Computed values

Crystal & System & Functional & Remark & Negative base-10 logarithm of the acid dissociation constant at 25 °C & Standard free energy of reaction (ΔG°_r, 25 °C) [kJ/mol] \\
\hline
the aqueous equilibrium [Au(NO3)(H2O)] ⇌ [Au(NO3)(OH)]⁻ + H⁺ & ligand, in any protonation state: nitrate & ωB97M-V/SMD//B3LYP-D4 with 12 explicit outer waters & this method missed its lab check; the method's mean absolute error on like measurements is 1.6 log units & 5.2 & 29.7 \\